At the r2SCAN+rVV10 level, RbNa2Au3As2 (space group R-3m) shows a rms displacement at 298 K (As, c) of 0.101 Å and a rms displacement at 298 K (As, perpendicular to c) of 0.128 Å. At the r2SCAN and HSE06 level, BiMg2ZrO6 (space group R3, No. 146) shows an electronic permittivity of 4.99, an ionic permittivity of 15.5, a refractive index of 2.23, a birefringence of 0.093, a reflectance below the gap of 0.145 and an electronic polarisability of 16.4 Å³ per formula unit. According to r²SCAN, BaSrCu2Se2F2 (space group P4mm, No. 99) has a rms displacement along one axis at 298 K (Ba) of 0.095 Å, a rms displacement along one axis at 298 K (Sr) of 0.099 Å, a rms displacement along one axis at 298 K (Cu) of 0.176 Å, a rms displacement along one axis at 298 K (Se) of 0.112 Å and a rms displacement along one axis at 298 K (F) of 0.108 Å. According to r²SCAN, K2Zr(BO3)2 (space group R-3m, No. 166) (remark: without LO-TO splitting) has a highest zone-center phonon of 1217 cm-1. According to r²SCAN, Cu3AsSe4 (space group P-43m, No. 215) has a plasma energy of 2.9 eV, a root mean square Fermi speed of 0.46 ×10⁶ m/s, a coupling weighted logarithmic mean phonon energy of 11 meV, a coupling weighted root mean square phonon energy of 14 meV, a lambda times mean square phonon energy of 65 meV² and a phonon energy below which half of lambda lies of 9.5 meV. According to r2SCAN+rVV10, PtP2O6F2 (space group P-3, No. 147) has a cohesive energy with spin-orbit coupling of 4.88 eV/atom. At the r2SCAN+rVV10 level, Ag2GaAlTe4 (space group I-4) shows a rms displacement along one axis at 0 K (Ag) of 0.053 Å, a rms displacement along one axis at 0 K (Ga) of 0.047 Å, a rms displacement along one axis at 0 K (Al) of 0.055 Å and a rms displacement along one axis at 0 K (Te) of 0.042 Å. At the r2SCAN+U and HSE06 level, HfV2O6 (space group Cm, No. 8) (remark: signs depend on the cell's orientation) shows a piezoelectric stress coefficient (e11) of -0.24 C/m², a piezoelectric stress coefficient (e12) of 0.42 C/m², a piezoelectric stress coefficient (e13) of -0.02 C/m², a piezoelectric stress coefficient (e15) of 0.69 C/m², a piezoelectric stress coefficient (e24) of 1.19 C/m² and a piezoelectric stress coefficient (e26) of 0.48 C/m².